{"formula": "PdCoSi₂", "sg": "P2₁, #4", "case": "(001) in-plane biaxial strain of -4.5%, no out-of-plane cell relaxation", "xc": "DFT-PBE", "theoretical band gap [eV]": 0.00}
{"formula": "Li₆O₂ClBr", "sg": "P4/mmm, #123", "case": "+2.4% [001] uniaxial strain", "xc": "DFT (LDA)", "energy difference ΔE with respect to the unstrained lattice [meV per atom]": 1.704, "uniaxial stress σ (positive in tension) [GPa]": 1.986}
{"formula": "HfTiW4", "sg": "F-43m", "case": "+3% shear strain between [001] and [110]", "xc": "DFT-PBE", "mean nearest-neighbour distance [Å]": 2.795, "shortest W–X distance (X in the first shell) [Å]": 2.639, "longest center-to-vertex distance in the W coordination polyhedron [Å]": 2.699}
{"formula": "NbTaIn₂P₄Br₄", "case": "two-dimensional crystal", "xc": "HSE06@PBE", "remark": "doubtful", "E_vac − E_CBM [eV]": 5.31}